Computed values

1. HoOBr in P4/nmm, orbitals: Br Ho O: r2SCAN+rVV10 Br s-orbital character of the CBM in the freestanding monolayer 5 %, relative Br-p weight at the conduction band edge of the isolated layer 1 %, Ho s-orbital character of the CBM in the freestanding monolayer 52 %, contribution of holmium d orbitals to the bottom of the conduction band of an isolated single layer 37 %, O s-orbital character of the CBM in the freestanding monolayer 0.00 %, relative O-p weight at the conduction band edge of the isolated layer 2 %